{"compound": "clean GaP(110)", "system": "reaction H2Se(g) → SeH* + H* (dissociative adsorption; SeH goes to the Ga atom and H to the P atom) at two bonded surface atoms (bare Ga and bare P), 1.25 nm² cell", "method": "r2SCAN+rVV10", "remark": "its k-points omit Γ, so the gap may be too wide", "highest occupied level of the slab relative to the vacuum level before the reaction [eV]": -5.79, "E_LUMO − E_vac of the slab before reaction [eV]": -3.92}
{"compound": "Si(110), with one H on each top Si atom", "system": "etch step (*Si)(*SiH)2SiF + H2O2(g) → (*Si)(*SiH)SiF(OH) + *SiH(OH) (H2O2 breaking the Si-Si chain bond), 1.25 nm² cell", "method": "r2SCAN+rVV10", "remark": "its k-points omit Γ, so the gap may be too wide", "highest occupied level of the slab relative to the vacuum level before reaction [eV]": -5.45, "vacuum-aligned LUMO level of the starting slab [eV]": -3.37, "highest occupied energy level of the slab relative to vacuum after the reaction step and removal of any gaseous product [eV]": -5.22, "vacuum-referenced energy of the slab's lowest unoccupied state after reaction and desorption of any volatile product [eV]": -3.16}